Calculated properties

## triclinic Nb4Ga19ZnPO40 (space group P1)
r2SCAN meta-GGA results
net magnetic moment μ: 0.00 μ_B/atom

## orthorhombic AlCuI4 (space group I222)
HSE06 hybrid DFT results
computed VBM–CBM gap: 4.12 eV

## monoclinic BiLaBa2O6 (space group P21/c)
HSE06 hybrid DFT results
computed VBM–CBM gap: 3.51 eV
measured: BiLaBa2O6 (monoclinic double perovskite, C2/m): optical gap 1.77 eV (powder, diffuse reflectance)

## Mo3Ni20B6 (space group Fm-3m)
r2SCAN meta-GGA results
shear modulus of elasticity: 107 GPa
modulus of elasticity in tension: 283 GPa

## trigonal SnAlNaP2 (space group P3m1)
r2SCAN+rVV10 results
density ρ: 3.12 g/cc
cohesive energy (E_coh): 3.57 eV atom⁻¹

## TlLa3Mo6O24 (space group P1)
r2SCANh results
computed VBM–CBM gap: 3.48 eV

## hexagonal Re2C (10-11) (space group P63/mmc)
r2SCAN meta-GGA results
electron work function: 5.07 eV

## tetragonal AgZrH (space group P4/nmm)
r2SCAN meta-GGA results
cell volume per atom: 14.1 Å3/atom

## tetragonal VTiCN (space group P4/nmm)
r2SCAN meta-GGA results
shear modulus of elasticity: 206 GPa
modulus of elasticity in tension: 498 GPa

## Mg2InO2(BO3) (space group Pbam)
r2SCAN+rVV10 results
net magnetic moment μ: 0.00 μ_B/atom

## tetragonal Os4LaCsSi4 (001) (space group P4/mmm)
DFT (PBEsol) results
electron work function: 1.39 eV

## tetragonal ReLiO4 (space group I41cd)
HSE06 hybrid DFT results
computed VBM–CBM gap: 5.72 eV

## V5S8 (space group P3m1)
r2SCAN meta-GGA results
enthalpy of formation: -1.17 eV atom⁻¹

## tetragonal TaTiCoO6 (100) (space group P42nm), without spin polarization
r2SCAN+U results
specific surface energy: 1.40 J/m²

## hexagonal Cu3AsTe4 (space group P63mc)
r2SCAN meta-GGA results
net magnetic moment μ: 0.00 μ_B/atom

## Cu7Te6 (space group P-3m1)
r2SCAN+rVV10 results
enthalpy of formation: -0.01 eV atom⁻¹